Simulation summary

Ta6PtAl [Pm-3], on the lattice of Mo6PtAl by DFT (PBEsol) => mean distance to the nearest neighbour 2.539 Å, mean distance from the Ta site to its 14 nearest neighbours 2.871 Å
hexagonal manganese monoantimonide, (0001) biaxial strain, ε∥ = +2%, ε⊥ = 0 by DFT (PBE) => mean distance to the nearest neighbour 2.787 Å, shortest distance from Mn to its first shell of neighbours 2.787 Å, longest distance from Mn to its first shell of neighbours 2.800 Å